Task: estimate the rev-vdW-DF2 result for the band of the umbrella of CH3 bonded to N (2 modes per cell) at the reacting site after the step O-H* + O-Hf(NEtMe)3* → (O)2Hf(NEtMe)2* + HNEtMe (earlier: Hf(NEtMe)4 binds at O-H and loses NEtMe as HNEtMe) on a-SiO2 surface at a coverage of 4.1 OH/nm² (1.5 nm² surface cell) (remark: such values missed their lab check in r2SCAN+rVV10; one small patch, and a learned potential made the glass; the product may have lower forms).
Answer: intensity-weighted harmonic frequency ΣI_iω_i/ΣI_i 1403 cm^-1